Crystal & Theory & Remark & High-frequency dielectric constant ε$_{∞}$ & Static dielectric constant \\
\hline
amorphous Si$_{28.1}$Al$_{13.8}$O$_{20.3}$N$_{37.7}$ & r²SCAN+rVV10 & a learned potential made the glass & 3.62 & 8.61 \\
amorphous Hf$_{24.4}$La$_{16.2}$O$_{32.1}$N$_{27.3}$ & r²SCAN+rVV10 & a learned potential made the glass & 5.56 & 25.2 \\
amorphous Ba$_{11.2}$O$_{61.4}$Bi$_{9.1}$Si$_{18.3}$ & r²SCAN+rVV10 & a learned potential made the glass & 3.22 & 12.9 \\
amorphous Si-B-O (cation ratio Si:B = 77:23) & r²SCAN+rVV10 & a learned potential made the glass & 2.15 & 3.70 \\
amorphous Ta-Ga-O (cation ratio Ta:Ga = 63:37) & r²SCAN+rVV10 & a learned potential made the glass & 3.90 & 14.7 \\
amorphous (In$_{0.95}$Al$_{0.05}$)$_{2}$O$_{3}$ & r²SCAN+rVV10 & a learned potential made the glass & 4.45 & 15.9 \\
amorphous Zn$_{2}$SnO$_{4}$ & r²SCAN+rVV10 & a learned potential made the glass & 4.27 & 14.5 \\
amorphous Al$_{27.7}$Si$_{14.9}$O$_{29.9}$N$_{27.6}$ & r²SCAN+rVV10 & a learned potential made the glass & 3.41 & 9.55 \\
amorphous Zn-In-Si-O (cation ratio Zn:In:Si = 52:29:19) & r²SCAN+rVV10 & a learned potential made the glass & 3.77 & 12.3 \\
amorphous Si$_{24.6}$Y$_{14.4}$O$_{41.5}$N$_{19.5}$ & r²SCAN+rVV10 & a learned potential made the glass & 3.50 & 11.3 \\
amorphous Zr42Al30Hf28 oxynitride with 10% N & r²SCAN+rVV10 & a learned potential made the glass & 4.49 & 20.8 \\
amorphous Zn-Ge-Sn-O (cation ratio Zn:Ge:Sn = 56:30:14) & r²SCAN+rVV10 & a learned potential made the glass & 3.74 & 12.4 \\
amorphous Sn-Ga-In-Zn-O (cation ratio Sn:Ga:In:Zn = 61:18:12:9) & r²SCAN+rVV10 & a learned potential made the glass & 4.26 & 14.9 \\
amorphous Zn-Ga-W-O (cation ratio Zn:Ga:W = 71:15:14) & r²SCAN+rVV10 & a learned potential made the glass & 4.01 & 13.8 \\
amorphous Hf71Ti29 oxide & r²SCAN+rVV10 & a learned potential made the glass & 4.67 & 21.3 \\
amorphous Zn42Sn31Zr22In5 oxide & r²SCAN+rVV10 & a learned potential made the glass & 4.36 & 17.3 \\
amorphous Si$_{23.2}$Zr$_{9.5}$Sr$_{6.6}$Mg$_{2.1}$O$_{26.9}$N$_{31.6}$ & r²SCAN+rVV10 & a learned potential made the glass & 4.03 & 12.7 \\
amorphous Si$_{26.1}$Al$_{6.4}$Mg$_{5.6}$B$_{4.7}$O$_{22.3}$N$_{34.9}$ & r²SCAN+rVV10 & a learned potential made the glass & 3.36 & 7.51 \\
amorphous Ge84Pb16 oxide & r²SCAN+rVV10 & a learned potential made the glass & 3.13 & 8.65 \\
amorphous Al-La-Sr-O (cation ratio Al:La:Sr = 78:12:10) & r²SCAN+rVV10 & a learned potential made the glass & 2.98 & 11.5 \\
amorphous Al75Hf10Zr10Si5 oxide & r²SCAN+rVV10 & a learned potential made the glass & 3.14 & 10.2 \\
amorphous Al-Si-O (cation ratio Al:Si = 74:26) & r²SCAN+rVV10 & a learned potential made the glass & 2.62 & 7.43 \\
amorphous Sb-Te-S (32 at.% Te and 19 at.% S, balance Sb) & r²SCAN+rVV10 & a learned potential made the glass & 17.9 & 49.8 \\
amorphous S-Sb-Ge-As (27 at.% Sb, 21 at.% Ge and 14 at.% As, balance S) & r²SCAN+rVV10 & a learned potential made the glass & 11.6 & 19.2 \\
amorphous Al-Ba-B-O (cation ratio Al:Ba:B = 55:35:10) & r²SCAN+rVV10 & a learned potential made the glass & 2.87 & 9.86 \\
amorphous Sn-Ga-Al-O (cation ratio Sn:Ga:Al = 60:21:19) & r²SCAN+rVV10 & a learned potential made the glass & 3.94 & 13.1 \\
amorphous Se-Ge-As (34 at.% Ge and 15 at.% As, balance Se) & r²SCAN+rVV10 & a learned potential made the glass & 9.00 & 13.7 \\
amorphous ZTO (Sn:Zn = 76:24) & r²SCAN+rVV10 & a learned potential made the glass & 4.35 & 15.3 \\
amorphous Si58Al33Sr9 oxide & r²SCAN+rVV10 & a learned potential made the glass & 2.41 & 5.90 \\
amorphous Si76Zr24 oxynitride with 25% N & r²SCAN+rVV10 & a learned potential made the glass & 3.14 & 7.64 \\
amorphous Si$_{24.6}$B$_{16.4}$O$_{29.5}$N$_{29.5}$ & r²SCAN+rVV10 & a learned potential made the glass & 2.94 & 5.29 \\
amorphous Sn41Al26In18Zn15 oxide & r²SCAN+rVV10 & a learned potential made the glass & 3.94 & 13.4 \\